Simulation summary

| Formula | Space group | Theory | Formation energy [eV/atom] |
|---|---|---|---|
| ScZr5ZnSb | C2 | r²SCAN+rVV10 | -0.34 |